Calculated properties

HSE06@PBE predicts that a (11-20) slab of ordered Mg0.5Cd0.5Se (space group P3m1) (8.6 Å slab) has a theoretical energy band gap of 2.85 eV.

HSE06@PBE predicts that the (11-20) surface of B2NP (space group P3m1) (8.6 Å film) has a theoretical energy band gap of 1.64 eV.

WC gives NiCuAl2 (space group P4/mmm) a theoretical energy band gap of 0.00 eV.

r²SCAN gives the (010) surface of PtNiGe2 (space group P21/c) (14.8 Å film) a theoretical energy band gap of 0.00 eV.

rev-vdW-DF2 predicts that W3ZrGeSi4 (space group Cm) has a theoretical energy band gap of 0.00 eV.

Experimentally, TiO2 (C2/m) has a band gap of 3.0 eV (TiO2 (B), n-type). PBE predicts that titanium dioxide(B) (space group C2/m) has a theoretical energy band gap of 2.75 eV.

PBE gives Ta4Nb4CP7 (space group Imm2) a theoretical energy band gap of 0.00 eV.

HSE06 gives a (001) slab of Mg2ZnO3 (space group Immm) (4.5 Å slab) a theoretical energy band gap of 1.75 eV.